Computed values

1. R-3c α-Ga<sub>2</sub>O<sub>3</sub> with 1.56% Ce_Ga (Ce concentration 6.5×10²⁰ cm⁻³), neutral dopants in a periodic supercell, undoped r2SCAN lattice parameters, without SOC: r2SCAN (remark: not checked against measurements; dopant states pin the Fermi level, so the carrier count is an estimate) Ce character of the CBM 0.5 %, conduction-band-edge spin splitting ΔE<sub>c</sub> (minority − majority) 0.003 eV